Lu2AsBi [P4/nmm, no. 129] by MACE-MPA-0 (machine-learned potential) (remark: without LO-TO splitting) => highest Γ-point phonon frequency 219 cm^-1
Ag2MgSiO4 [I-4], at 8 GPa by r2SCAN => volume per atom 12.2 Å3/atom
Au6Cu2Zn [Fmmm, no. 69] by PET-OMat-S (machine-learned potential) (remark: without LO-TO splitting) => highest Γ-point phonon frequency 179 cm^-1
Os4Au5 [I4/mmm, no. 139] by PBEsol => formation energy per atom 0.48 eV/atom